First-principles data

Crystal; Symmetry; Case; Functional; Remark; Result
orthorhombic Cd2SnSe4; #42; -; DFT (r2SCAN); -; average volume per atom 30.0 Å³ per atom
rhombohedral Ru2FeAl; #166; -; DFT (PBEsol); -; "unit-cell parameter a 4.172 Å; lattice parameter c 10.22 Å"
CdZnSSe; R3m; neutral Se vacancy (site 3 of 4), 48-atom cell, from the pure elements; DFT (PBEsol); -; formation enthalpy 1.92 eV
orthorhombic BaSbO2Cl (100) surface; #63; 5.8 Å slab; DFT (r2SCAN); -; E_vac − E_CBM 3.38 eV
LaCu2O4; I41/a; neutral O vacancy, 28-atom cell; DFT (r2SCAN); -; "average outward movement of the atoms coordinating the defect site 0.001 Å; maximum host-atom displacement Δr_max 0.228 Å"
La2Co2Ge2N; C2/m; (010) surface, 7.9 Å film; vdW-DF3-opt2; -; WF 3.97 eV
cubic Pt7In; #225; Cd atom occupying an In lattice site, 1/8 substitution; DFT (r2SCAN); doubtful; substitutional energy 0.50 eV
trigonal MgCd2STe2; #156; Hg atom occupying a Cd lattice site (next to 3 S and 1 Te), 1/8 substitution; hybrid DFT (HSE06); doubtful: it includes the strain energy of another functional's geometry; substitutional energy 0.94 eV